First-principles data

r2SCAN meta-GGA run on WTi₄Ge₅Sb₅ (P4/n) finished: net magnetic moment = 0.00 μB per atom
r²SCANh run on Ta₆Ba₄O₁₉ (I23) finished: net magnetic moment = 0.00 μB per atom
r2SCAN meta-GGA run on HfPb₂O₄ (Aea2) finished: net magnetic moment = 0.00 μB per atom
r²SCAN+rVV10 run on Mg₂₀Sb₁₃ (P3̄) finished: net magnetic moment = 0.00 μB per atom
r²SCAN+rVV10 run on ThRb₂O₃ (Immm) finished: net magnetic moment = 0.00 μB per atom
HSE06 hybrid DFT run on Al₃ScN₄ (Amm2) finished: net magnetic moment = 0.00 μB per atom
r²SCAN+U run on W₂Ti₂₁O₄₈ (P222) finished: net magnetic moment = 0.00 μB per atom
r2SCAN meta-GGA run on Ti₂ScGeN₂ (P6₃mc) finished: net magnetic moment = 0.00 μB per atom
DFT (PBEsol) run on Ni8CuZn2Si12P (F-43m) finished: net magnetic moment = 0.00 μB per atom
r2SCAN meta-GGA run on Hf₂ScN (C222₁) finished: net magnetic moment = 0.00 μB per atom
r²SCAN+rVV10 run on In₂₅Se₂₄ (Cm) finished: net magnetic moment = 0.00 μB per atom
r2SCAN meta-GGA run on Fe₃Ni₂Te₄ (C2/m) (remark: the magnetic order is undecided) finished: net magnetic moment = 0.00 μB per atom
r²SCAN+rVV10 run on Cd₁₆TeS₁₅ (Im3̄m) finished: net magnetic moment = 0.00 μB per atom
r2SCAN meta-GGA run on Ni₂SiP₅ (C2/m) finished: net magnetic moment = 0.00 μB per atom
r²SCAN+rVV10 run on InNiTe₄ (P2/m) finished: net magnetic moment = 0.00 μB per atom
r2SCAN meta-GGA run on In₃Pd₄Sb₅ (P4̄3m) finished: net magnetic moment = 0.00 μB per atom